{"compound": "Si(111):H with one H on every atop site", "system": "band of the antisymmetric C-H stretch of CH3 bonded to N (6 modes per cell) at the reacting site after the step Si-H* + Hf(NEtMe)4 → Si-Hf(NEtMe)3* + HNEtMe, computational cell 1.2 nm² in area", "method": "rev-vdW-DF2", "remark": "not checked against measurements; the product may have lower forms", "infrared intensity per cell for polarization perpendicular to the surface [km/mol]": 35}
{"compound": "hydroxylated α-cristobalite SiO2(101) (single silanols, 4.9 OH/nm²)", "system": "band of the umbrella of CH3 bonded to Si (one mode per cell) at the reacting site after the step O-H* + SiMe2(NMe2)2 → O-SiMe(NMe2)2* + CH4, computational cell 1.6 nm² in area", "method": "GGA-PBEsol", "remark": "not checked against measurements; the product may have lower forms", "infrared intensity per cell for polarization perpendicular to the surface [km/mol]": 7.1}